Calculations on Ir4Mn (space group C2/m) (at 8 GPa) with DFT (r2SCAN) yield an average DOS within approximately ±0.4 eV of the Fermi level of 0.775 states/eV per atom and a maximum site-projected spin moment of 3.459 μ_B. Calculations on Na4TeO5 (space group I4, No. 79) (+1% biaxial strain parallel to (110), zero out-of-plane strain) with TPSSh yield a calculated band gap of 2.98 eV. With SOGGA, we obtain for Sc6FeAl2 (space group P-62m, No. 189) a cell volume per atom of 20.1 Å³ per atom. Calculations on Ga2Al3BAs6 (space group Cm) with GFN1-xTB (tight binding) yield a Voigt–Reuss–Hill shear modulus of 31.15 GPa, an aggregate Young's modulus Y (VRH) of 81.44 GPa, a polycrystalline Poisson's ratio ν (Hill average) of 0.307, a theoretical Vickers hardness (Hv, empirical model) of 4.703 GPa, a longitudinal sound speed in the polycrystalline material of 4.981 km s⁻¹ and a polycrystalline shear wave velocity of 2.627 km s⁻¹.